DFT results

HfPt2S6 (No. 162) by rVV10 → harmonic mean of the directional hole effective masses 0.703 m0
Sc2In3AlN6 (C2/m) by PBEsol → harmonic mean of the directional hole effective masses 0.543 m0, Hill-averaged shear modulus GH 115.0 GPa, Hill-averaged Young's modulus 289.3 GPa, Poisson's ratio (Hill) 0.258, aggregate compressional wave velocity VP 7.312 km s⁻¹
KLaTi2O6 (I-42m) by LDA (remark: doubtful) → harmonic mean of the directional hole effective masses 1.148 m0
W4MoS10 (No. 8) by vdW-DF2 → harmonic mean of the directional hole effective masses 0.631 m0
Hf5ZrN6O3 (Cm) by PBEsol (remark: doubtful) → harmonic mean of the directional hole effective masses 1.208 m0
SnSi5Ge6 (No. 8) by PBE → harmonic mean of the directional hole effective masses 0.102 m0
Na2TaNbO6 (No. 146) by SCAN (remark: doubtful) → harmonic mean of the directional hole effective masses 4.330 m0
ZrPtS2Se2 (No. 6), isolated sheet, 2 layers by r²SCAN+D3(BJ) → harmonic mean of the directional hole effective masses 0.678 m0